| Crystal | System | Theory | Remark | Result |
|---|---|---|---|---|
| extra In atom at an interstitial site near the amorphous HfO2/amorphous InGaZn4O7 interface | 0.4 Å into the amorphous HfO2 from interface 1, bonded to 4 O at charge +3, bonded to 3 O at charge +1 | HISS | one site in one model; includes a wider rearrangement of the stack; the defect moves or rebonds away from this site; not converged with the cell's size; its depth differs with its charge; the same calculation in HSE06 missed its lab check | effective correlation energy U_eff at charge state +2 -1.47 eV |
| V_Al near the interface of coherently strained Al0.5Ga0.5N on GaN(0001) | 6.0 Å into the Al0.5Ga0.5N from interface 2, the N face, (000-1), of GaN against Al0.5Ga0.5N, at a site bonded to 4 N | HISS | one site in one model; the defect moves or rebonds away from this site; a broken-symmetry spin state; the same calculation in HSE06 missed its lab check | effective correlation energy U_eff at charge state +1 0.87 eV |
| an As vacancy near the interface of pseudomorphic Al0.25Ga0.75As on GaAs(001) | 5.0 Å into the Al0.25Ga0.75As from interface 1, at a site bonded to 1 Al + 3 Ga | HISS | one site in one model; the same calculation in HSE06 missed its lab check | effective correlation energy U_eff at charge state +2 -0.26 eV |
| interstitial H near the interface of SiO2 on the polar faces of Al0.25Ga0.75N | 0.0 Å into the amorphous SiO2 from interface 2, the N face, (000-1), of Al0.25Ga0.75N against SiO2, bonded to 1 O at charge +1, bonded to 1 N at charge -1 | r2SCAN meta-GGA | one site in one model; the H stays a proton, with its electrons on the stack's own atoms; its depth differs with its charge; the same calculation in HSE06 missed its lab check | effective correlation energy U_eff at charge state 0 -0.03 eV |
| interstitial O atom near the interface of Al2O3 with GaN(0001) | 2.2 Å into the GaN from interface 1, the Ga face, (0001), of GaN against Al2O3, bonded to 4 Ga at charge +2, bonded to 3 Ga at charge -2 | HISS | one site in one model; includes a wider rearrangement of the stack; the defect moves or rebonds away from this site; its depth differs with its charge; the same calculation in HSE06 missed its lab check | effective correlation energy U_eff at charge state +1 0.86 eV; effective correlation energy U_eff at charge state 0 1.60 eV |
| Si_C near the nitrided SiO2/4H-SiC(11-20) heterointerface | 3.8 Å into the 4H-SiC from interface 2, at a site bonded to 4 Si | TASK | one site in one model; the same calculation in HSE06 missed its lab check | effective correlation energy U_eff at charge state +1 0.66 eV |
| O interstitial defect in the vicinity of the monoclinic HfO2(001)/a-SiO2 interface | 5.4 Å into the amorphous SiO2 from interface 2, bonded to 2 Si at charge 0, bonded to 2 Si at charge -2 | r2SCAN meta-GGA | one site in one model; the defect moves or rebonds away from this site; not converged with the cell's size; the same calculation in HSE06 missed its lab check | effective correlation energy U_eff at charge state -1 -0.53 eV |
| As substituting for Al near the interface of Al2O3 with the cation-terminated In0.5Ga0.5As(001) surface | 3.2 Å into the amorphous Al2O3 from interface 1, the upper cation-terminated (001) face of In0.5Ga0.5As against Al2O3, at a site bonded to 4 O | r2SCAN meta-GGA | one site in one model; not converged with the cell's size; the same calculation in HSE06 missed its lab check | effective correlation energy U_eff at charge state +1 -1.96 eV |
| interstitial O near the orthorhombic Hf0.5Zr0.5O2(100)/amorphous SiO2 interface | 0.1 Å into the orthorhombic Hf0.5Zr0.5O2 from interface 1, bonded to 2 Hf + 1 Zr at charge +1, bonded to 1 Hf + 1 Si + 1 Zr at charge -2 | r2SCAN meta-GGA | one site in one model; the defect moves or rebonds away from this site; the same calculation in HSE06 missed its lab check | effective correlation energy U_eff at charge state 0 0.75 eV; effective correlation energy U_eff at charge state -1 -0.91 eV |
| C vacancy near the Al2O3/4H-SiC(0001) interface | 1.4 Å into the 4H-SiC from interface 1, the Si face, (0001), of 4H-SiC against Al2O3, at a site bonded to 4 Si | HISS | one site in one model; the defect moves or rebonds away from this site; not converged with the cell's size; the same calculation in HSE06 missed its lab check | effective correlation energy U_eff at charge state +3 -0.02 eV; effective correlation energy U_eff at charge state +2 1.89 eV |
| H interstitial adjacent to the As-terminated GaAs(001)/Al2O3 interface | 2.4 Å into the GaAs from interface 2, the lower As-terminated (001) face of GaAs against Al2O3, bonded to 1 As at charge +1, bonded to 1 Ga at charge -1 | HSE06 hybrid DFT | one site in one model; its depth differs with its charge; this method missed its lab check | effective correlation energy U_eff at charge state 0 -2.12 eV |
| interstitial H near the interface of pseudomorphic Ge on Si(001) | 4.1 Å into the Si from interface 1, bonded to 2 Si at charge +1, bonded to 1 Si at charge -1 | HISS | one site in one model; its depth differs with its charge; the same calculation in HSE06 missed its lab check | effective correlation energy U_eff at charge state 0 -0.28 eV |
| Si vacancy defect near the (001) Si/Al2O3 interface | 1.8 Å into the Si from interface 2, the lower (001) face of Si against Al2O3, at a site bonded to 4 Si | TASK | one site in one model; the defect moves or rebonds away from this site; includes a wider rearrangement of the stack; not converged with the cell's size; the same calculation in HSE06 missed its lab check | effective correlation energy U_eff at charge state +1 -1.79 eV |
| vacant O site near the junction of GeO2 with the (001) surface of Ge | 4.8 Å into the amorphous GeO2 from interface 1, at a site bonded to 2 Ge | TASK | one site in one model; the same calculation in HSE06 missed its lab check | effective correlation energy U_eff at charge state 0 1.76 eV |
| interstitial Si near the interface of Si4O5N2 on Si(001) | 0.3 Å into the amorphous Si4O5N2 from interface 1, bonded to 1 N + 3 Si at charge +2, bonded to 1 O + 2 Si at charge -2 | TASK | one site in one model; includes a wider rearrangement of the stack; the defect moves or rebonds away from this site; not converged with the cell's size; the same calculation in HSE06 missed its lab check | effective correlation energy U_eff at charge state +1 -1.23 eV |
| interstitial oxygen near the interface between HfO2 and Ge(001) | 0.5 Å into the Ge from interface 1, the upper (001) face of Ge against HfO2, bonded to 2 Ge at charge +2, bonded to 1 Ge + 1 Hf at charge -2 | TASK | one site in one model; includes a wider rearrangement of the stack; the defect moves or rebonds away from this site; not converged with the cell's size; its depth differs with its charge; the same calculation in HSE06 missed its lab check | effective correlation energy U_eff at charge state 0 1.28 eV; effective correlation energy U_eff at charge state -1 -1.00 eV |